Mo(CH$_2$CHCHCH$_2$)$_3$(a) → Mo(CH$_2$CHCHCH$_2$)$_2$(CH$_2$CHCCH$_2$)(a) + H(a) on the Mo(110) surface with a preadsorbed oxygen density of 11.4 atoms/nm², 1.75 nm² cell; RPBE//rev-vdW-DF2 (remark: the layer has a lower arrangement that the search missed; the barrier may be far too high, as the path may not begin at the reactant's lowest pose; the layer rearranges into a higher form than its reference, and a lower one may exist; any barrier to entering the layer is left out); E$_a$,app (from the gas-phase reactant) 1.42 eV